Crystal & Symmetry & Case & Theory & Atomic volume [A^3/atom] \\
\hline
rhombohedral ordered EuGa$_{0.5}$Al$_{0.5}$ & R3m, No. 160 & - & HSE06+D3(BJ) & 28.4 \\
cubic ordered Al$_{0.25}$In$_{0.75}$S & Pm$\bar{3}$m, No. 221 & - & PET-OMat-S (machine-learned potential) & 21.8 \\
MgZnO2 & P4/nmm & at 4 GPa & WC & 9.4 \\
tetragonal Ba$_{2}$CaGaO & P4/mmm, No. 123 & - & r²SCAN+D4 & 28.7 \\
orthorhombic Zr$_{6}$Ag$_{3}$Al$_{2}$In & Cmmm, No. 65 & - & PBEsol & 19.3 \\
tetragonal NbNi & P4/nmm, No. 129 & - & HSE06 & 14.3 \\
monoclinic Ta$_{3}$NbAsP$_{3}$ & Cm, No. 8 & - & r2SCAN & 16.2 \\
trigonal Ba$_{2}$Au & P$\bar{3}$m1, No. 164 & - & r2SCAN & 50.5 \\
ScPd2Zn3 & P6/mmm & - & LDA & 15.2 \\
orthorhombic In$_{3}$AlSbP$_{3}$ & Pmm2, No. 25 & - & LDA & 25.6 \\
rhombohedral Rh$_{2}$Cu$_{3}$ & R$\bar{3}$m, No. 166 & +1.5% biaxial strain in the (0001) plane & r2SCAN & 12.8 \\
MgYZn4 & P6/mmm & - & MACE-MPA-0 (machine-learned potential) & 18.8 \\
monoclinic Mg$_{3}$Hf$_{5}$ZrN$_{3}$ & Cm, No. 8 & - & PBEsol & 17.0 \\
rhombohedral Ta$_{2}$AlC & R$\bar{3}$m, No. 166 & - & r²SCAN+D3(BJ) & 14.4 \\
tetragonal Hf$_{2}$AuCu & P4/mmm, No. 123 & - & PET-OMAD-S (machine-learned potential) & 17.6 \\
rhombohedral Li$_{2}$YO$_{6}$I & R$\bar{3}$, No. 148 & at 8 GPa & PET-OMat-S (machine-learned potential) & 11.1 \\